First-principles data

With HSE06 with spin–orbit coupling, we obtain for electrons in SbAsTe3 in C2/m a peak thermoelectric power factor per relaxation time at 300 K for a thermopower magnitude of 100 μV/K or more of 12 ×10¹⁰ W/(m K² s).
With r2SCAN with spin–orbit coupling, we obtain for electrons in NbNiTe5 in Cmcm (remark: The undoped crystal's own electrons and holes change the coefficient by 10 μV/K or more up to 10²⁰ per cm³ at 300 K, up to 10²⁰ at 600 K and up to 10²¹ at 900 K, and the second set's often at heavier doping and lower temperature too. Those values hang on the overlap, and on giving electrons and holes the same relaxation time. r2SCAN can close a real gap. HSE06 gives these bands no gap) a maximum PF/τ at 900 K of 0.43 ×10¹⁰ W/(m K² s).
With HSE06 with spin–orbit coupling, we obtain for n-type conduction in CaB₂S₃O₁₃ in P2₁/m, No. 11 a maximum PF/τ at 300 K of 4.1 ×10¹⁰ W/(m K² s) and a maximum PF/τ at 900 K of 17 ×10¹⁰ W/(m K² s).
With DFT-HSE06, we obtain for n-type conduction in TaVO₅ in P2₁/c, No. 14 a maximum PF/τ at 300 K of 4.7 ×10¹⁰ W/(m K² s).